MACE-MPA-0 (machine-learned potential) gives ScVSb (No. 62) a G_VRH of 35.96 GPa, a Young's modulus (Voigt–Reuss–Hill average) of 94.93 GPa, a Poisson's ratio νH in the Hill approximation of 0.320, a longitudinal acoustic velocity (polycrystalline average) of 4.695 km/s, a speed of sound (shear waves, polycrystal) of 2.416 km/s and an elastic-constant Debye temperature TD of 299.0 K. PET-OMAD-S (machine-learned potential) predicts that CuRu5Pt2Zn2 (No. 5) has a G_VRH of 96.71 GPa, a Young's modulus (Voigt–Reuss–Hill average) of 256.4 GPa, a frequency of the highest optical mode at Γ in the computed cell of 245.4 cm⁻¹, a Poisson's ratio νH in the Hill approximation of 0.326, a longitudinal acoustic velocity (polycrystalline average) of 5.279 km/s and a speed of sound (shear waves, polycrystal) of 2.685 km/s. MACE-MPA-0 (machine-learned potential) predicts that BaLa5Sb6 (No. 12) has a G_VRH of 28.55 GPa, a Young's modulus (Voigt–Reuss–Hill average) of 70.77 GPa, a Poisson's ratio νH in the Hill approximation of 0.239, a longitudinal acoustic velocity (polycrystalline average) of 3.767 km/s, a speed of sound (shear waves, polycrystal) of 2.205 km/s and an elastic-constant Debye temperature TD of 218.8 K. PET-OMat-S (machine-learned potential) gives Sc2HfZr2Co2 (No. 1) a G_VRH of 30.98 GPa, a Young's modulus (Voigt–Reuss–Hill average) of 83.11 GPa, a frequency of the highest optical mode at Γ in the computed cell of 202.3 cm⁻¹, a mixing energy relative to Sc2Zr3Co2 and Sc2Hf3Co2 in the C2/m structure of 1.581 meV/atom, a Poisson's ratio νH in the Hill approximation of 0.342 and a longitudinal acoustic velocity (polycrystalline average) of 4.313 km/s. PBEsol gives In2AsSb (I-42d) a G_VRH of 23.21 GPa, a Young's modulus (Voigt–Reuss–Hill average) of 60.08 GPa, an elastic stiffness c11 of 69.37 GPa, an elastic stiffness c12 of 38.34 GPa, an elastic stiffness c13 of 38.57 GPa and an elastic stiffness c33 of 68.08 GPa. PBEsol predicts that MgBeSi2As2P2 (No. 5) has a G_VRH of 41.71 GPa, a Young's modulus (Voigt–Reuss–Hill average) of 106.3 GPa, a frequency of the highest optical mode at Γ in the computed cell of 501.0 cm⁻¹, a mixing energy relative to MgBeSi2As4 and MgBeSi2P4 in the I-4 structure of 5.148 meV/atom, a Poisson's ratio νH in the Hill approximation of 0.274 and a longitudinal acoustic velocity (polycrystalline average) of 6.516 km/s. PET-OMat-S (machine-learned potential) gives Ni7PtAl4 (No. 6) a G_VRH of 64.37 GPa, a Young's modulus (Voigt–Reuss–Hill average) of 172.1 GPa, a frequency of the highest optical mode at Γ in the computed cell of 364.8 cm⁻¹, a mixing energy relative to Ni2Al and Pt2Al in the Pnma structure of -2.307 meV/atom, a Poisson's ratio νH in the Hill approximation of 0.337 and a longitudinal acoustic velocity (polycrystalline average) of 5.636 km/s. PBEsol gives MgCd2ZnO4 (No. 12) a G_VRH of 61.03 GPa, a Young's modulus (Voigt–Reuss–Hill average) of 161.9 GPa, a Poisson's ratio νH in the Hill approximation of 0.327, a longitudinal acoustic velocity (polycrystalline average) of 5.811 km/s and a speed of sound (shear waves, polycrystal) of 2.949 km/s.